{"formula": "Ba4PoTe3", "sg": "Pm-3m", "xc": "optPBE-vdW", "longitudinal speed of sound in a polycrystal [km/s]": 3.112, "transverse speed of sound in a polycrystal [km/s]": 1.779, "elastic Debye temperature [K]": 165.6}
{"formula": "HgMg3STe3", "sg": "Amm2", "xc": "vdW-DF2", "hole mass (harmonic mean over directions) [m_e]": 0.199}
{"formula": "lithium iodate", "sg": "P63", "case": "at 2.5 GPa", "xc": "GGA-PBEsol", "remark": "without LO-TO splitting", "top optical phonon [cm⁻¹]": 780, "experimental value": "LiIO3 (P63) at ambient pressure: highest zone-centre phonon 848 cm⁻¹ (single crystal, E1 polar mode, Raman)"}
{"formula": "CuC2NH2Br", "sg": "P-1", "case": "+2.4% biaxial strain in the (010) plane, other dimensions held", "xc": "HSE06+D3(BJ)", "computed band gap [eV]": 2.22}
{"formula": "RaSrO2", "sg": "R-3m", "xc": "PET-MAD-S 1.6+D3(BJ) (machine-learned potential)", "volume [Å³ per atom]": 20.1}
{"formula": "TaCuGa2", "sg": "P4/mmm", "xc": "GGA-PBEsol", "elastic constant C13 [GPa]": 113.3, "elastic constant C33 [GPa]": 265.4, "elastic constant C44 [GPa]": 86.44, "Poisson's ratio (Hill average)": 0.283, "longitudinal speed of sound in a polycrystal [km/s]": 4.936, "transverse speed of sound in a polycrystal [km/s]": 2.717}
{"formula": "AuNi2Zn", "sg": "I-4m2", "xc": "LAK", "energy of formation [eV per atom]": 0.00}
{"formula": "orthorhombic gadolinium scandate", "case": "+1% uniaxial strain along [100]", "xc": "GGA-PBEsol", "computed band gap [eV]": 3.24}
{"formula": "BeCdGe2As4", "sg": "I-4", "case": "-2% uniaxial strain along [001]", "xc": "GGA-PBEsol", "lowest optical phonon at the zone centre (negative if imaginary) [cm⁻¹]": 62.24}
{"formula": "BaMg4GeSi2", "sg": "P4/mmm", "xc": "GGA-PBEsol", "elastic constant C33 [GPa]": 102.0, "elastic constant C44 [GPa]": 47.07, "Poisson's ratio (Hill average)": 0.183, "longitudinal speed of sound in a polycrystal [km/s]": 5.742, "transverse speed of sound in a polycrystal [km/s]": 3.577, "elastic Debye temperature [K]": 415.4}
{"formula": "Co2PdSn4", "sg": "R-3m", "xc": "HSE", "energy of formation [eV per atom]": -0.03}
{"formula": "MgMn3Se2Te2", "sg": "P3m1", "case": "at 8 GPa", "xc": "DFT-LDA", "remark": "doubtful", "volume [Å³ per atom]": 19.3}